Simulation summary

crystal & space group & case & functional & remark & result \\
\hline
2H-molybdenum diselenide & - & Fe at the Mo position (Fe_Mo) & r²SCAN+rVV10 with HSE06 band edges & The perfect crystal gains by a distortion that a defect or a carrier set off in another calculation, so it is probably unstable at 0 K, and these numbers are for the undistorted form & zero phonon line (hole capture at charge -1) 0.84 eV; relaxation energy (hole capture at charge -1) 0.03 eV; emission peak if radiative (hole capture at charge -1) 0.82 eV; emission width at 300 K (hole capture at charge -1) 0.09 eV \\
strontium hafnate & No. 62 & Al at the Hf position (Al_Hf) & r²SCAN with HSE06 band edges & - & zero phonon line (electron capture at charge 0) 4.76 eV; relaxation energy (electron capture at charge 0) 1.20 eV; mean phonon energy (electron capture at charge 0) 54 meV; lower bound on the Huang Rhys factor (electron capture at charge 0) 22.2; classical barrier to nonradiative capture (electron capture at charge 0) 2.66 eV; emission peak if radiative (electron capture at charge 0) 3.57 eV \\
lead tetraborate & No. 31 & O vacancy (V_O), at (0, 0.76, 0.39), Wyckoff 2a & r²SCAN with HSE06 band edges & further charges may be stable & zero phonon line (hole capture at charge 0) 3.24 eV; relaxation energy (hole capture at charge 0) 2.65 eV; mean phonon energy (hole capture at charge 0) 78 meV; lower bound on the Huang Rhys factor (hole capture at charge 0) 34.1; classical barrier to nonradiative capture (hole capture at charge 0) 0.03 eV \\
Zn3P2S8 & No. 118 & H interstitial defect (H_i) & r²SCAN with HSE06 band edges & - & zero phonon line (hole capture at charge -1) 1.76 eV; relaxation energy (hole capture at charge -1) 0.62 eV; emission peak if radiative (hole capture at charge -1) 1.14 eV; emission width at 300 K (hole capture at charge -1) 0.46 eV \\
Ga5P3Se3 & Pmm2 & P vacancy, site 1c at 0.5 0 0.75 & r²SCAN with HSE06 band edges & further charges may be stable & zero phonon line (electron capture at charge 0) 1.23 eV; relaxation energy (electron capture at charge 0) 0.35 eV; mean phonon energy (electron capture at charge 0) 21 meV; lower bound on the Huang Rhys factor (electron capture at charge 0) 16.9; classical barrier to nonradiative capture (electron capture at charge 0) 0.54 eV; emission peak if radiative (electron capture at charge 0) 0.88 eV \\
In3AlAs4 & P-43m & As on In's site & r²SCAN+rVV10 with HSE06 band edges & - & zero phonon line (electron capture at charge +2) 0.69 eV; relaxation energy (electron capture at charge +2) 0.18 eV; mean phonon energy (electron capture at charge +2) 24 meV; lower bound on the Huang Rhys factor (electron capture at charge +2) 7.6; classical barrier to nonradiative capture (electron capture at charge +2) 0.36 eV; emission peak if radiative (electron capture at charge +2) 0.51 eV \\
GaAl3P4 & No. 215 & Al self-interstitial (Al_i) & r²SCAN with HSE06 band edges & further charges may be stable & zero phonon line (electron capture at charge +3) 1.25 eV; relaxation energy (electron capture at charge +3) 0.08 eV; emission peak if radiative (electron capture at charge +3) 1.17 eV; emission width at 300 K (electron capture at charge +3) 0.15 eV \\
GaAlF6 & No. 148 & H interstitial defect (H_i) & r²SCAN with HSE06 band edges & - & zero phonon line (hole capture at charge -1) 6.55 eV; relaxation energy (hole capture at charge -1) 3.00 eV; mean phonon energy (hole capture at charge -1) 74 meV; lower bound on the Huang Rhys factor (hole capture at charge -1) 40.4; classical barrier to nonradiative capture (hole capture at charge -1) 1.05 eV; emission peak if radiative (hole capture at charge -1) 3.54 eV \\
stannite Cu2CdSnTe4 & - & Cr at the Sn position (Cr_Sn) & r²SCAN+rVV10 with HSE06 band edges & - & zero phonon line (hole capture at charge -1) 0.54 eV; relaxation energy (hole capture at charge -1) 0.09 eV; emission peak if radiative (hole capture at charge -1) 0.46 eV; emission width at 300 K (hole capture at charge -1) 0.16 eV \\
BeCdSn2As4 & No. 82 & Be vacancy (V_Be) & r²SCAN+rVV10 with HSE06 band edges & further charges may be stable & zero phonon line (electron capture at charge 0) 0.66 eV; relaxation energy (electron capture at charge 0) 1.07 eV \\
LiGeBO4 & No. 82 & Al at the Ge position (Al_Ge) & r²SCAN with HSE06 band edges & further charges may be stable & zero phonon line (electron capture at charge 0) 4.53 eV; relaxation energy (electron capture at charge 0) 1.42 eV; mean phonon energy (electron capture at charge 0) 92 meV; lower bound on the Huang Rhys factor (electron capture at charge 0) 15.3; classical barrier to nonradiative capture (electron capture at charge 0) 1.71 eV; emission peak if radiative (electron capture at charge 0) 3.11 eV \\
IrSbAs & No. 14 & Ir vacancy (V_Ir) & r²SCAN with HSE06 band edges & further charges may be stable & zero phonon line (electron capture at charge 0) 0.66 eV; relaxation energy (electron capture at charge 0) 0.12 eV; mean phonon energy (electron capture at charge 0) 16 meV; lower bound on the Huang Rhys factor (electron capture at charge 0) 7.3; classical barrier to nonradiative capture (electron capture at charge 0) 0.63 eV; emission peak if radiative (electron capture at charge 0) 0.54 eV \\
LiGeSe2 & P-1 & N on Se's site, site 2i at 0.29 0.78 0.4 & r²SCAN with HSE06 band edges & further charges may be stable & zero phonon line (electron capture at charge 0) 1.26 eV; relaxation energy (electron capture at charge 0) 0.91 eV; mean phonon energy (electron capture at charge 0) 25 meV; lower bound on the Huang Rhys factor (electron capture at charge 0) 37.1; classical barrier to nonradiative capture (electron capture at charge 0) 0.03 eV \\
BiCuW2O8 & P-1 & F on O's site, site 2i at 0.5 0.73 0.92 & r²SCAN with HSE06 band edges & further charges may be stable & zero phonon line (hole capture at charge 0) 1.54 eV; relaxation energy (hole capture at charge 0) 0.65 eV; mean phonon energy (hole capture at charge 0) 67 meV; lower bound on the Huang Rhys factor (hole capture at charge 0) 9.8; classical barrier to nonradiative capture (hole capture at charge 0) 0.30 eV; emission peak if radiative (hole capture at charge 0) 0.89 eV \\
α-strontium phosphate & No. 166 & Cl at the O position (Cl_O), crystallographic site 6c, frac. coords. [0, 0, 0.33] & r²SCAN with HSE06 band edges & - & zero phonon line (hole capture at charge -1) 4.57 eV; relaxation energy (hole capture at charge -1) 2.14 eV; mean phonon energy (hole capture at charge -1) 75 meV; lower bound on the Huang Rhys factor (hole capture at charge -1) 28.5; classical barrier to nonradiative capture (hole capture at charge -1) 0.69 eV; emission peak if radiative (hole capture at charge -1) 2.43 eV \\
indium monotelluride & No. 160 & F at the Te position (F_Te), at (0, 0, 0.49), Wyckoff 3a & r²SCAN+rVV10 with HSE06 band edges & - & zero phonon line (electron capture at charge +1) 0.59 eV; relaxation energy (electron capture at charge +1) 0.28 eV; mean phonon energy (electron capture at charge +1) 11 meV; lower bound on the Huang Rhys factor (electron capture at charge +1) 25.6; classical barrier to nonradiative capture (electron capture at charge +1) 0.09 eV; emission peak if radiative (electron capture at charge +1) 0.31 eV \\
strontium gallate & No. 4 & Ga self-interstitial (Ga_i) & r²SCAN with HSE06 band edges & further charges may be stable & zero phonon line (hole capture at charge +1) 2.48 eV; relaxation energy (hole capture at charge +1) 1.16 eV; mean phonon energy (hole capture at charge +1) 52 meV; lower bound on the Huang Rhys factor (hole capture at charge +1) 22.3; classical barrier to nonradiative capture (hole capture at charge +1) 0.38 eV; emission peak if radiative (hole capture at charge +1) 1.32 eV \\
Ba3P6O6N8 & No. 147 & N self-interstitial (N_i) & r²SCAN with HSE06 band edges & further charges may be stable & zero phonon line (electron capture at charge -2) 3.80 eV; relaxation energy (electron capture at charge -2) 0.95 eV; mean phonon energy (electron capture at charge -2) 89 meV; lower bound on the Huang Rhys factor (electron capture at charge -2) 10.7; classical barrier to nonradiative capture (electron capture at charge -2) 2.12 eV; emission peak if radiative (electron capture at charge -2) 2.84 eV \\
h-BN & P63/mmc & interstitial As & r²SCAN+rVV10 with HSE06 band edges & - & zero phonon line (hole capture at charge -1) 3.21 eV; relaxation energy (hole capture at charge -1) 0.69 eV; mean phonon energy (hole capture at charge -1) 95 meV; lower bound on the Huang Rhys factor (hole capture at charge -1) 7.2; classical barrier to nonradiative capture (hole capture at charge -1) 2.31 eV; emission peak if radiative (hole capture at charge -1) 2.52 eV \\
CdZn4Te4S & No. 44 & F at the S position (F_S) & r²SCAN+rVV10 with HSE06 band edges & - & zero phonon line (electron capture at charge 0) 1.09 eV; relaxation energy (electron capture at charge 0) 0.68 eV; mean phonon energy (electron capture at charge 0) 16 meV; lower bound on the Huang Rhys factor (electron capture at charge 0) 42.8; classical barrier to nonradiative capture (electron capture at charge 0) 0.06 eV \\
MgGa2SiN4 & No. 121 & antisite Mg on the Ga sublattice (Mg_Ga) & r²SCAN with HSE06 band edges & further charges may be stable & zero phonon line (electron capture at charge 0) 3.42 eV; relaxation energy (electron capture at charge 0) 0.58 eV; mean phonon energy (electron capture at charge 0) 74 meV; lower bound on the Huang Rhys factor (electron capture at charge 0) 7.8; classical barrier to nonradiative capture (electron capture at charge 0) 3.45 eV; emission peak if radiative (electron capture at charge 0) 2.83 eV \\
C19H13BrO3S & No. 2 & Cl at the O position (Cl_O), Wyckoff site 2i, x = 0.25, y = 0.84, z = 0.4 & r²SCAN+rVV10 with HSE06 band edges & - & zero phonon line (electron capture at charge 0) 1.98 eV; relaxation energy (electron capture at charge 0) 0.85 eV; mean phonon energy (electron capture at charge 0) 47 meV; classical barrier to nonradiative capture (electron capture at charge 0) 0.38 eV; emission peak if radiative (electron capture at charge 0) 1.13 eV; emission width at 300 K (electron capture at charge 0) 0.56 eV \\
B2AsP & P-4m2 & B vacancy & r²SCAN with HSE06 band edges & further charges may be stable & zero phonon line (electron capture at charge 0) 0.95 eV; relaxation energy (electron capture at charge 0) 0.10 eV; mean phonon energy (electron capture at charge 0) 55 meV; lower bound on the Huang Rhys factor (electron capture at charge 0) 1.8; classical barrier to nonradiative capture (electron capture at charge 0) 1.88 eV; emission peak if radiative (electron capture at charge 0) 0.85 eV \\
BaZn3Sn4O12 & No. 204 & O vacancy (V_O) & r²SCAN with HSE06 band edges & further charges may be stable & zero phonon line (hole capture at charge 0) 2.63 eV; relaxation energy (hole capture at charge 0) 0.91 eV; mean phonon energy (hole capture at charge 0) 45 meV; lower bound on the Huang Rhys factor (hole capture at charge 0) 20.3; classical barrier to nonradiative capture (hole capture at charge 0) 0.82 eV; emission peak if radiative (hole capture at charge 0) 1.72 eV \\